DFT results

Stillinger-Weber (force field) run on rhombohedral S4 Se1 Te1 Zn6 [R3, no. 146] finished: energy of mixing from Zn3S2Se and Zn3S2Te in the R3 structure = 1.592 meV/atom